First-principles data

We ran r2SCAN on Ti2WSn (space group No. 123) and found that its average QTAIM charge of Ti is 1.12 e, its average QTAIM charge of W is -1.24 e and its average QTAIM charge of Sn is -0.99 e.
We ran r2SCAN+rVV10 on CuMgScTe3 (space group P21/m) and found that its average QTAIM charge of Cu is 0.10 e, its average QTAIM charge of Mg is 1.66 e, its average QTAIM charge of Sc is 1.68 e and its average QTAIM charge of Te is -1.14 e.